DFT results

Crystal  Case  Functional  Remark  Harmonic frequency [cm-1]  Fundamental frequency in the Morse oscillator model [cm-1]  Harmonic band position after H → D exchange [cm-1]
α-cristobalite SiO2(101) with 4.9 single silanols per nm²  band of the O-H stretch of OH bonded to Si (one mode per cell) at the reacting site after the step Hf-O-H* + TiCl4 → Hf-O-TiCl3* + HCl (earlier: HfCl4 binds at O-H and loses Cl as HCl, then H2O replaces the grafted group's Cl with OH, releasing HCl (three times)), 1.6 nm² cell  r2SCAN+rVV10  such values missed their lab check in r2SCAN+rVV10; the product may have lower forms  3817  3630  2780